Calculated properties

Ag1 La1 Si1 [P-6m2] by r2SCAN meta-GGA -> ΔH_f -0.6 eV per atom